DFT results

formula; space group; system; theory; remark; result
PbMg3S4; R3m; at 3 GPa; GGA-PBE; doubtful; reciprocal of the direction-averaged inverse hole effective mass 2.026 mₑ
MnP-type platinum monogermanide; -; (001) biaxial strain, ε = -0.8%; r²SCAN; -; "density of states within about 0.2 eV of the Fermi energy 0.245 states/eV per atom; elastic strain energy 1.756 meV atom⁻¹; average in-plane stress (tensile positive) -1.959 GPa"
tetragonal Ga₂AlP₃; I4̄m2; -; rSCAN; -; mean atomic volume 20.3 Å³/atom
MgZn2HgSe4; Pmm2; -0.5% biaxial strain in the (001) plane; GGA-PBE; -; "elastic strain energy 0.278 meV atom⁻¹; average in-plane stress (tensile positive) -0.282 GPa"
orthorhombic Ta₃CB₂; Amm2; keeping the Ta₃CN₂ lattice; r²SCAN; -; "mean distance to the closest neighbouring atom 1.926 Å; ⟨d_NN⟩ (B site, 5-fold coordination) 2.109 Å"
tetragonal ZrVF₆; I4/mmm; -; BLYP; -; highest spin moment of any atom 2.539 μ_B
rhombohedral ordered Sn₀.₆Ge₀.₃Si₀.₁; R3m; (0001) biaxial strain, ε = +1.6%; GFN1-xTB (tight binding); -; "elastic strain energy 4.451 meV atom⁻¹; average in-plane stress (tensile positive) 1.375 GPa"
Co5Rh; Pmm2; -; MACE-MPA-0 (machine-learned potential); -; mean atomic volume 11.6 Å³/atom